{"formula": "I2 adsorbed on hydroxylated α-cristobalite SiO₂(101) with 4.9 single Si–OH groups per nm²", "case": "molecularly adsorbed at 0.61 per nm²", "xc": "r²SCAN+rVV10", "d_min(I_ads-O_surf) [Å]": 2.74, "shortest donor-H-to-acceptor distance in O-H···I hydrogen bonds from the surface [Å]": 2.71, "largest change in iodine-iodine bond length on adsorption [Å]": 0.031}